Simulation summary

According to r2SCAN+rVV10, K3Sr2PaTe6 in C2/m has a conduction-band density-of-states effective mass of 24 m0, an effective density of states in the conduction band at 300 K of 2.9e+21 cm⁻³, an energy separation to the next conduction band of 0.12 eV, a hole eff. mass of 2.8 m0, a valence-band density-of-states effective mass of 6.8 m0 and an effective density of states at the valence band edge at 300 K of 4.4e+20 cm⁻³. According to r2SCAN+rVV10 shifted to the HSE06 gap, rhombohedral LiCeTe2 in R-3m, #166 has a real part of the refractive index at 589 nm with the electric field perpendicular to c of 2.81 and an index of refraction for c-polarized light (589 nm) of 2.70. According to DFT-r2SCAN, tetragonal HfZrNb2Ge2 in I4mm, #107 has an interband imaginary permittivity ε″ at 3 eV of 16 and an interband imaginary permittivity ε″ at 5 eV of 9.9. According to r2SCAN+rVV10, trigonal CaAg2Te2 in P-3m1, #164 has a me* in the ab plane of 0.19 m0 and an electron effective mass me* along the c direction of 0.13 m0.